Calculated properties

formula & symmetry & method & result \\
\hline
hexagonal Pd6Al2P & P-62m & r²SCAN & interband part of Im ε(ω) at a photon energy of 0.5 eV 48; interband part of Im ε(ω) at a photon energy of 0.75 eV 41; interband part of Im ε(ω) at a photon energy of 1 eV 22; interband part of Im ε(ω) at a photon energy of 1.25 eV 16; interband part of Im ε(ω) at a photon energy of 1.5 eV 15; interband part of Im ε(ω) at a photon energy of 2 eV 27 \\
monoclinic Bi3OsO7 & P2_1 & r²SCAN & mean atoms-in-molecules (AIM) charge on Bi 1.98 e; mean atoms-in-molecules (AIM) charge on Os 2.34 e; mean atoms-in-molecules (AIM) charge on O -1.18 e \\
CaPd2Sb2 & P4/nmm & r²SCAN & daylight transmission at 10 nm thickness 56 %; spectral width of the hyperbolic regime 0.00 eV; mean imaginary part of the interband dielectric function from 800 to 2500 nm 38 \\
monoclinic CoAl3 & C2/m & r²SCAN & mean Bader atomic volume of cobalt 30.4 Å^3; mean Bader atomic volume of aluminum 8.9 Å^3 \\
CsPd2Hg & R-3m & r²SCAN & cell volume per atom 30 Å3/atom \\
hexagonal La3RuAl3Si2 & P-62m & r²SCAN & mean Bader atomic volume of lanthanum 22.2 Å^3; mean Bader atomic volume of ruthenium 29.9 Å^3; mean Bader atomic volume of aluminum 14.7 Å^3; mean Bader atomic volume of silicon 29.1 Å^3 \\
BaAg10Ga2 & Fmmm & r²SCAN & electron occupation of the 4p subshell per gallium atom 2.7; barycentre of the filled part of the Ga 4p band referenced to the Fermi energy -3.41 eV \\
cubic TiTa2W & Fm-3m & r²SCAN & N(EF) with SOC 1.12 per eV per atom; E_coh with spin-orbit coupling 6.84 eV atom⁻¹ \\